ferroelectric orthorhombic HfO2, tantalum dopant on a hafnium site paired with hydrogen in an interstitial position, in its lowest form at each charge
functional: DD-r2SCAN
remark: the pair may not be bound; not checked against measurements
lowest principal value of the elastic dipole tensor for q = +2, EF = E_VBM (positive = expansive): -9.1 eV
elastic dipole tensor, middle principal component, q = +2, EF at VBM, positive if the defect expands the lattice: -1.8 eV
maximum eigenvalue of the elastic dipole tensor Pij for q = +2 and EF = E_VBM (positive = expansive): 3.1 eV

MoSi2 in I4/mmm, O trapped at a vacancy of Si
functional: RPBE on rescaled r2SCAN geometries
remark: not checked against measurements
log10 of the vacancy-to-host-atom ratio at which half of the oxygen is trapped at 100 °C: -27.5
log10 of the vacancy-to-host-atom ratio at which half of the oxygen is trapped at 400 °C: -15.6
log10 of the vacancy-to-host-atom ratio at which half of the oxygen is trapped at 800 °C: -10.1

InGaZnO4 in No. 10, vacant indium site paired with hydrogen in an interstitial position, with its cations ordered, on the In site with 6 O neighbours at a mean 2.19 Å, net spin 1 μB at charge -1 and 0 μB at charge -2
functional: r2SCAN + one-dimensional multiphonon theory with HSE06 coupling
remark: such values missed their lab check badly, and real capture can be far faster
direct multiphonon-emission cross section for conduction-band electron capture at 300 K, q = -1: 2.2e-19 cm²

hydroxyl-terminated α-Al2O3(0001) at a bridging OH coverage of 15.3 nm⁻², O atom (in Cl3HOW; bonded to H and W; accepting an H bond from O) of the adsorbed product of the step O-WCl4* + H2O → O-WCl3(OH)* + HCl (earlier: WCl5 binds at O-H and loses Cl as HCl), coverage 0.73 per nm²
functional: PBEsol ΔSCF on r2SCAN+rVV10 geometries
remark: not checked against measurements; the product may have lower forms
O 1s chemical shift referenced to the oxygen atom bonded to 2 H in the free H2O molecule: -4.34 eV

amorphous SiO2 of low density, reaction Si-O + H2 → Si-H + H-O of one molecule with one Si-O bond, at one 1.61 Å bond picked as typical, with the attacked Si bonded to 4 O, and the leaving O to 2 Si at an angle of 146° to the bond
functional: rev-vdW-DF2 on r2SCAN+rVV10 geometries
remark: not checked against measurements; the glass is a bond-switching model
energy of the pre-reaction complex relative to the gas-phase molecule and the bare glass: -0.09 eV

Ge, substitutional indium impurity paired with a substitutional sulfur impurity, at the measured lattice, charge 0, spin 1/2, about C3v symmetry, nucleus: S with 3 Ge at 2.47 to 2.48 Å and 1 In at 2.65 Å, part of the defect, 2.47 Å from the atom with the most spin
functional: HSE06
remark: the cell is far too small for this state; sensitive to the k-mesh; the isotropic part lacks core polarization
A_iso(³³S): 272 MHz
³³S axial hyperfine coupling constant b (where A∥ = a + 2b): 4.40 MHz

In-Ga-Zn oxide (amorphous, 2:3:1 metal atomic ratio), Zn atom (bonded to 4 O at 1.88 to 2.08 Å), defect-free, quenched sample 8
functional: LAK on r2SCAN geometries
remark: such values missed their lab check; a learned potential made the glass
⁶⁷Zn quadrupole coupling constant (C_Q): 23.6 MHz

single H adatom on the Ag(110) surface
functional: transition-state theory on r2SCAN+rVV10
remark: this method missed its lab check on barriers
Γ_hop per path in the easiest direction at 25 °C: 1e+11 s⁻¹
Γ_hop per path in the easiest direction at 100 °C: 2.7e+11 s⁻¹

W(CO)6 (g) + 18 HCHO (g) = W (s) + 6 C2H6 (g) + 12 CO2 (g)
functional: RPBE//rev-vdW-DF2
remark: this method missed its lab check, putting depositions too far uphill
ΔE_rxn (electronic): -25.37 eV
free energy of reaction, ΔGr, at 200 °C and a partial pressure of 1 bar for each gas: -21.64 eV
free energy of reaction, ΔGr, at 300 °C and a partial pressure of 1 bar for each gas: -21.13 eV
free energy of reaction, ΔGr, at 400 °C and a partial pressure of 1 bar for each gas: -20.61 eV

dissociation of adsorbed NH3 into adsorbed NH2 and H on CH2CHCHCH2-precovered Mo(110) (1.8 CH2CHCHCH2 per nm²), 1.12 nm² cell
functional: harmonic transition-state theory on RPBE//rev-vdW-DF2
remark: the layer has a lower arrangement that the search missed
log10 of the forward rate constant in s⁻¹ at 200 °C: 5.3
log10 of the forward rate constant in s⁻¹ at 300 °C: 6.5
log10 of the forward rate constant in s⁻¹ at 400 °C: 7.4
log10 kb (s⁻¹ per site, unit coverages) at 300 °C: -1.4

the reaction Ni(CH2CHCH2)2* → Ni(CH2CHCH2)(CH2CCH2)* + H* on Ni-terminated δ-Ni2Si(100) (axes b < a < c) precovered with 5.7 Cl per nm², 1.05 nm² cell
functional: harmonic transition-state theory on rev-vdW-DF2
remark: this method missed its lab check on clean surfaces' barriers; the layer rearranges into a higher form than its reference, and a lower one may exist; DFT didn't follow the whole path; may be too fast, as any rise to the separated fragments isn't counted
log10 of the forward rate constant in s⁻¹ at 200 °C: 2.5
log10 of the forward rate constant in s⁻¹ at 300 °C: 4.4
log10 of the forward rate constant in s⁻¹ at 400 °C: 5.7
decadic logarithm of the reactive sticking coefficient at 300 °C in the absence of blocking by the layer: -0.5

hexagonal La2O3, strontium dopant on a lanthanum site paired with hydrogen in an interstitial position, charge 0, C1 symmetry, local vibrational mode: the 2nd highest of 3, a bend or wag of H across its bond to O
functional: r²SCAN
ω_harm: 1128 1/cm
ω_harm (defect H → D): 803 1/cm

gaseous MgPh2, name: diphenylmagnesium
functional: binary-encounter-Bethe (BEB) theory on G0W0 levels//ωB97X-D3(BJ)
remark: not checked against measurements
position of the maximum in the electron ionisation cross-section: 68 eV

beta-Ga2O3 in No. 12, calcium dopant on a gallium site paired with a fluorine dopant on an oxygen site, charge +1, spin 1/2, on the O site with 3 Ga at a mean 1.91 Å and the Ga site with 6 O at a mean 2.00 Å, about C1 symmetry, nucleus: F with 2 Ga at 1.90 to 2.18 Å and 1 Ca at 2.24 Å, part of the defect, 3.58 Å from the atom with the most spin
functional: HSE06
remark: in a test radical the isotropic part was over 25% off the all-electron value
smallest-magnitude ¹⁹F HFC tensor principal component: -1.62 MHz
principal value of A(¹⁹F) with the second-largest magnitude: -1.77 MHz
¹⁹F principal hyperfine coupling constant (largest in magnitude): 2.09 MHz
core-polarisation correction to a_iso(¹⁹F): 0.09 MHz

HfC in Fm-3m, Os migration by the vacancy mechanism, on C's site, paired with a vacancy of C
functional: RPBE on r2SCAN geometries
remark: the same calculation in r2SCAN missed its lab check
diffusion activation energy at constant vacancy concentration: 1.91 eV

partially F-exchanged H–Si(100)-(2×1), one H per dimer atom before 3.4 exchanges of H for F per nm², one impact of a neutral 25 eV Ar atom, incident along the normal, on a line that passes 1.44 Å from F 1.5 Å above the top and 1.75 Å from Si at the top, slab at 0 K
functional: r2SCAN molecular dynamics
remark: one trajectory, not a mean
max. Ar depth relative to the highest host atom (positive below, negative above): 0.81 Å
projectile–F d_min over the whole run: 1.82 Å
projectile–H d_min over the whole run: 2.48 Å
projectile–Si d_min over the whole run: 1.83 Å
highest single-atom silicon recoil energy in the target: 2.32 eV
highest single-atom hydrogen recoil energy in the target: 0.24 eV

TaN in No. 187, free-standing 2.94 nm thick (11-20) film, 20 atomic layers
functional: RPBE on rescaled r2SCAN geometries
remark: not checked against measurements
per-atom excess energy E_exc vs. bulk (0 K): 0.132 eV atom⁻¹
excess energy per unit nominal surface area at 0 K: 2.83 J/m²

F at an O vacancy near the interface of Al-doped HfO2/SiO2 on Si(001), 0.5 Å into the amorphous SiO2 from interface 2, the first interface of SiO2 with HfO2
functional: HSE06
remark: one site in one model; the passivant doesn't stay bonded at the defect; not checked against measurements
defect passivation energy with chemical potentials set by F2 molecules (Fermi energy at Si midgap, negative if exothermic): -4.38 eV
reaction energy ΔE of defect + HF → passivated defect + 1/2 H2 (Fermi level at Si midgap, negative when exothermic): -1.47 eV

amorphous In-Zn mixed oxide with a molar In-to-Zn ratio of 2:1, O atom (bonded to 4 Zn; to 1 In and 3 Zn without the defect; 2.70 Å from the defect) at interstitial H (charge -1; as a hydroxyl; nearest metals Zn at 2.4 Å, Zn at 2.6 Å, In at 2.7 Å, In at 2.8 Å and In at 2.8 Å)
functional: r²SCAN
remark: such values missed their lab check; a learned potential made the glass; it may ionize in a larger cell; metals trap two of the electrons, and in HSE06 such forms are almost never as stable as charge +1
¹⁷O NMR quadrupolar coupling parameter C_Q: -2.32 MHz
quadrupolar asymmetry parameter ηQ: 0.36

pristine GaN(10-10), O atom (bonded to C, and to Ga of the surface) of intact adsorbed Mo(CO)6, coverage 1.01 per nm²
functional: r2SCAN ΔSCF on r2SCAN+rVV10 geometries
remark: its lab check passed, but had no case like this
O 1s core-level binding energy (CLBE, from the surface's pre-adsorption vacuum level, aligned to one measured peak): 536.89 eV

silicon oxycarbide (amorphous, 9 at% C, 0 at% H, model formula Si42C10O64), reaction Si-C + CH3OH → Si-OCH3 + H-C of one molecule with one Si-C bond, at one 1.92 Å bond picked as typical, with the attacked Si bonded to 2 O and 2 C, and the leaving C to 4 Si at angles of 100°, 110° and 113° to the bond
functional: rev-vdW-DF2 on r2SCAN+rVV10 geometries
remark: the same calculation in r2SCAN+rVV10 missed its lab check on reaction energies; the glass is a bond-switching model
energy of reaction from the separated gas molecule and glass, negative when energetically favored: 1.84 eV

In-Ga-Zn oxide (amorphous, 5:1:6 metal atomic ratio), nearest metal to an H on metal at an O vacancy holding two H (charge 0)
functional: r²SCAN
remark: such values missed their lab check, which had only other elements; a learned potential made the glass; most sites include a lasting rearrangement of the glass
¹¹⁵In NMR quadrupolar coupling magnitude abs(C_Q), averaged over 4 In sites: 208 MHz
lowest absolute value of C_Q(¹¹⁵In) across 4 sites occupied by indium: 145 MHz
max abs(C_Q) for ¹¹⁵In over 4 sites where that atom is In: 339 MHz
variability (1 SD) in the magnitude of the ¹¹⁵In QCC (C_Q) across 4 In-occupied sites: 88 MHz

Ni in No. 225, free-standing 1.8 nm thick (111) film, 9 atomic layers
functional: GGA-PBEsol
remark: not checked against measurements
per-atom excess energy E_exc vs. bulk (0 K): 0.165 eV atom⁻¹
excess energy per unit nominal surface area at 0 K: 2.29 J/m²

atomic I adsorbed on Ru/Si-terminated CsCl-type RuSi(110) precovered with 3.1 PF3 per nm², 0.97 nm² cell
functional: rev-vdW-DF2
shortest interfacial I–Ru bond, adsorbate I to surface Ru: 2.84 Å